1. TaNb5W2 (space group I4/mmm), (100) surface, 11.4 Å film: r2SCAN+SOC workfunction 4.6 eV
2. Hf2S (space group #194), substitutional Sb on the Hf site (Sb_Hf), 1-in-16 replacement: LDA (remark: doubtful: it includes the strain energy of another functional's geometry) ΔE_sub 1.4 eV
3. W5Ta3C3N5 (space group #6), neutral N vacancy defect (Vac_N) (site 1 of 5), 32-atom supercell, elemental reference states: PET-MAD-S 1.6 (machine-learned potential) (remark: doubtful: it relaxed to a cell whose proportions differ from the given one's by over 8%) defect formation enthalpy ΔHf 1.8 eV
4. Ba2SO5 (space group #5): LDA ΔHf -2.0 eV atom⁻¹
5. Sn5Ag (space group #69), neutral Sn vacancy defect (Vac_Sn) (13-fold site), Ag-rich limit, 24-atom supercell: BEEF-vdW (remark: doubtful: it includes the strain energy of another functional's geometry) defect formation enthalpy ΔHf 0.2 eV
6. RuCaBa2O6(1 1 0) surface (space group #225), film 11.7 angstroms in thickness: r2SCAN (remark: not the ground state) calculated bandgap energy 0.0 eV
7. CoCuSnBi (space group P3m1): LDA (remark: doubtful: it includes the strain energy of another functional's geometry) ΔHf 0.0 eV atom⁻¹
8. Ga3In3P2Sb4 (space group #8), neutral P vacancy defect (Vac_P) (site 1 of 2), 36 atoms per supercell: r2SCAN avg. 1NN radial relaxation around the defect (+ outward, − inward) -0.519 angstrom, largest displacement of a host atom 2.440 angstrom